The initial uptake of RuO4 after the inhibitor (dimethylamino)trimethylsilane (100 Pa; a layer with a one-molecule gap in each cell wherever it stays, which leaves SiOCH with none) on Ru(0001) (bare) versus SiOCH, represented by methylated amorphous SiO₂ with 2.8 Si–CH₃ and 1.4 OH per nm² (partial pressure of the precursor: 10 Pa) was studied in transition-state theory on r2SCAN+rVV10 (no better than guessing on published processes) (remark: this method missed its lab check on sticking probabilities; first steps on ideal surfaces, not a film's selectivity; one patch of a glass that a learned potential made; the slab may have a lower form; this approach missed its lab check on selectivity; uptake on Ru(0001) may be too high; uptake on SiOCH may be too low), where its log10 of the uptake rate on Ru(0001) over that on SiOCH (150 °C) equals 13.2, its log10 of the uptake rate on Ru(0001) over that on SiOCH (250 °C) equals 11.5 and its log10 of the uptake rate on Ru(0001) over that on SiOCH (350 °C) equals 10.2.